Simulation summary

TaRu2Co (P4/mmm) by MS2 => DOS near EF (about ±0.2 eV) 0.989 states/eV per atom, ⟨vF⟩ 4.150 10⁵ m/s
Hf2TiTe6 (P-3m1) by r²SCAN+D3(BJ) => DOS near EF (about ±0.2 eV) 0.294 states/eV per atom
RhNi2Al3 (P4/mmm) by hybrid DFT (HSE06) => DOS near EF (about ±0.2 eV) 0.301 states/eV per atom
SSeTe2Zr2 (No. 156) by r²SCAN+D3(BJ) => DOS near EF (about ±0.2 eV) 0.380 states/eV per atom
AsCaMoO6 (No. 149), with the lattice vectors of BaMoAsO6 by DFT (PBEsol) => DOS near EF (about ±0.2 eV) 0.345 states/eV per atom
NbW2 (No. 63), (100) in-plane biaxial strain of -1.2% by DFT (PBEsol) => DOS near EF (about ±0.2 eV) 0.406 states/eV per atom, elastic strain energy 7.562 meV atom⁻¹, average of the two in-plane principal stresses (tension taken as positive) -6.279 GPa
Ga2PdY3 (No. 123) by hybrid DFT (HSE06) => DOS near EF (about ±0.2 eV) 0.347 states/eV per atom
Rh2ZnAl (Fm-3m) by HSEsol => DOS near EF (about ±0.2 eV) 0.206 states/eV per atom, ⟨vF⟩ 10.53 10⁵ m/s
Pt2Ta (No. 63) by AM05 => DOS near EF (about ±0.2 eV) 0.464 states/eV per atom
AsMoP (No. 36), (001) in-plane biaxial strain of -0.75% by LAK => DOS near EF (about ±0.2 eV) 0.146 states/eV per atom
CeCoGe3 (No. 107) by r²SCAN+SOC => DOS near EF (about ±0.2 eV) 1.202 states/eV per atom
Ni2AuAl (P4/mmm) by DFT (LDA) (remark: doubtful: the average over energy may be far from the value at the Fermi level itself, and can even change the other way) => DOS near EF (about ±0.2 eV) 0.365 states/eV per atom